Calculated properties

| Crystal | Space group | System | observed | Functional | Remark | Result |
|---|---|---|---|---|---|---|
| TaNbWSi6 | #42 | - | - | DFT (r2SCAN) | - | density of states within about 0.2 eV of the Fermi energy 0.244 states/eV per atom |
| TaNb2 | #65 | - | - | BLYP | - | density of states within about 0.2 eV of the Fermi energy 1.503 states/eV per atom |
| Mg2YCu2 | #139 | - | - | r²SCAN+rVV10 | - | density of states within about 0.2 eV of the Fermi energy 0.558 states/eV per atom |
| NiGaO3 | P63/mmc | - | - | hybrid DFT (HSE06) | doubtful: the run may have ended in a false, metastable or unconverged electronic or spin state | density of states within about 0.2 eV of the Fermi energy 0.146 states/eV per atom; spin polarisation near the Fermi level 100 % |
| Y4O | #221 | in the La4O lattice | - | DFT (r2SCAN) | doubtful | density of states within about 0.2 eV of the Fermi energy 1.616 states/eV per atom |
| Ga2SnTe4 | #12 | in the Ga2GeTe4 lattice | - | TM | - | density of states within about 0.2 eV of the Fermi energy 0.332 states/eV per atom |
| NbHfS4 | #187 | - | - | DFT (LDA) | - | density of states within about 0.2 eV of the Fermi energy 0.559 states/eV per atom; GH 22.68 GPa; polycrystalline Young's modulus (Hill) 60.29 GPa; single-crystal elastic constant C11 177.3 GPa; single-crystal elastic constant C12 65.64 GPa; single-crystal elastic constant C13 19.45 GPa |
| Hf2Ge | #140 | - | - | rev-vdW-DF2 | - | density of states within about 0.2 eV of the Fermi energy 0.381 states/eV per atom |
| LaNiN | #131 | - | - | hybrid DFT (HSE06) | - | density of states within about 0.2 eV of the Fermi energy 0.093 states/eV per atom |
| Sc2Se | #139 | - | - | rMS-RPBEl | - | density of states within about 0.2 eV of the Fermi energy 0.790 states/eV per atom |
| HfZrTa2N4 | #25 | - | - | hybrid DFT (HSE06) | - | density of states within about 0.2 eV of the Fermi energy 0.215 states/eV per atom |
| NiCu3 | Cmmm | - | - | DFT (LDA) | - | density of states within about 0.2 eV of the Fermi energy 0.509 states/eV per atom; mean magnitude of the group velocity on the Fermi surface 4.847 10⁵ m/s |
| YInSc2Te2 | #99 | - | - | DFT (PBEsol) | - | density of states within about 0.2 eV of the Fermi energy 1.007 states/eV per atom |
| Ti6O | P-31m | -2% biaxial strain in the (11-20) plane | - | DFT (PBEsol) | - | density of states within about 0.2 eV of the Fermi energy 0.762 states/eV per atom; energy difference ΔE with respect to the unstrained lattice 9.349 meV/atom; average in-plane stress (tensile positive) -5.149 GPa |
| TiSnPtSe6 | #156 | biaxial ε∥ = +3.6%, (0001) plane | - | rVV10 | - | density of states within about 0.2 eV of the Fermi energy 0.384 states/eV per atom; energy difference ΔE with respect to the unstrained lattice 22.50 meV/atom; average in-plane stress (tensile positive) 3.977 GPa |
| CrB-type ScSi | Cmcm | -3% uniaxial strain along [010] | - | DFT (PBEsol) | - | density of states within about 0.2 eV of the Fermi energy 0.515 states/eV per atom; mean magnitude of the group velocity on the Fermi surface 4.335 10⁵ m/s; energy difference ΔE with respect to the unstrained lattice 12.91 meV/atom; stress along the uniaxial loading direction (positive for tension) -8.050 GPa |
| A15 trichromium silicide | - | biaxial ε∥ = -3.6%, (001) plane | - | DFT (LDA) | - | density of states within about 0.2 eV of the Fermi energy 0.628 states/eV per atom |
| Ag2CuSi | #123 | - | - | sX-LDA | - | density of states within about 0.2 eV of the Fermi energy 0.281 states/eV per atom; mean magnitude of the group velocity on the Fermi surface 10.37 10⁵ m/s |
| Li2AuSi | #216 | in the Li2AuGe lattice | - | DFT (LDA) | - | density of states within about 0.2 eV of the Fermi energy 0.271 states/eV per atom; mean magnitude of the group velocity on the Fermi surface 9.317 10⁵ m/s |
| CrGa2S4 | P-3m1 | - | - | DFT (LDA) | - | density of states within about 0.2 eV of the Fermi energy 0.605 states/eV per atom; spin polarisation near the Fermi level 50.31 %; largest local spin magnetic moment μ_spin 2.861 Bohr magnetons |
| Y3Rh2Ag | #123 | - | - | rev-vdW-DF2 | - | density of states within about 0.2 eV of the Fermi energy 0.657 states/eV per atom |
| MgTiPtCu | #216 | - | - | DFT (LDA) | - | density of states within about 0.2 eV of the Fermi energy 0.824 states/eV per atom; mean magnitude of the group velocity on the Fermi surface 3.054 10⁵ m/s |
| Fe3Ni2 | #12 | - | Fe0.6Ni0.4 (alloy, Fm-3m): ordered moment 2.44 μB (polycrystal, for Fe, 298 K, disordered, neutron scattering) | OFR2 | - | density of states within about 0.2 eV of the Fermi energy 0.958 states/eV per atom; spin polarisation near the Fermi level -59.96 %; largest local spin magnetic moment μ_spin 2.604 Bohr magnetons |
| Ag3AsSe4 | #215 | biaxially strained by -2.4% in the (111) plane, cell otherwise fixed | - | DFT (r2SCAN) | doubtful | density of states within about 0.2 eV of the Fermi energy 0.348 states/eV per atom |